Simulation summary

Task: estimate the r2SCAN+rVV10 result for HgZnBe2Te4 (I-4, No. 82).
Answer: static k value 12

Task: estimate the r²SCAN result for MgCdGeSe4 (I-4, No. 82).
Answer: static k value 9

Measurements on Al2O3 (α, R-3c) find a static permittivity of 9.6 (at 1 MHz).
Q: What does r²SCAN give for kappa-Al2O3?
A: The static k value is 11.

Q: What does r²SCAN give for Cu2P2SeS (Cc, No. 9)?
A: The static k value is 14.

Q: What does PBEsol give for MgTiO(PO4)F (P212121, No. 19)?
A: The static k value is 19.

Q: What does r²SCAN give for NaCa4(BO3)3 (Ama2, No. 40)?
A: The static k value is 15.

Q: What does r²SCAN give for TlLuSe2 (R-3m, No. 166)?
A: The static k value is 23.

Task: estimate the r²SCAN result for CsLi3Cl4 (I-4m2, No. 119).
Answer: static k value 5

Task: estimate the PBEsol result for Tl2CdSiTe4 (I-42m, No. 121).
Answer: static k value 29

When PbI2 (hexagonal, P-3m1) is measured, the static permittivity is 21.
Q: What does r2SCAN+rVV10 give for PbI2 (P21/m, No. 11)?
A: The static k value is 22.

Q: What does r²SCAN give for sulvanite-type Cu3TaTe4?
A: The static k value is 9.

Task: estimate the r²SCAN result for CsLa(SeO4)2 (P21/c, No. 14).
Answer: static k value 8

Q: What does r²SCAN give for Li3BiBr3Cl3 (P31m)?
A: The static k value is 7.

Task: estimate the r2SCAN+rVV10 result for BeBrCl (Pmm2, No. 25).
Answer: static k value 5

Task: estimate the r²SCAN result for Cs2Ag2ZrTe4 (C222).
Answer: static k value 8

Q: What does r²SCAN give for Sc2WO6 (P321)?
A: The static k value is 28.